Simulation summary

Within SevenNet-l3i5 (machine-learned potential), GeTiN2 (R-3m, rhombohedral) is found to have an energy of formation of -0.37 eV/atom.

Within GGA-PBEsol, Cr2OTeI2 (Pmm2, orthorhombic) (remark: doubtful: it includes the strain energy of another functional's geometry) is found to have an energy of formation of -0.53 eV/atom.